Simulation summary

Q: What does rev-vdW-DF2 give for the reaction Ru(EtCp)(dmpd)* → Ru(EtCp)* + dmpd* on Ru(10-15) precovered with 11.8 H per nm² (1.69 nm² cell, dmpd: 2,4-dimethylpentadienyl)?
A: The ruthenium-carbon distance in the activated complex (bond being broken) is 2.52 Å, the magnitude of the imaginary frequency at the transition state in the rigid-slab approximation is 68 cm^-1, the Q_ads^TS (Bader, net) is 0.04 e and the E_ZPE(TS) − E_ZPE(IS) is -0.03 eV.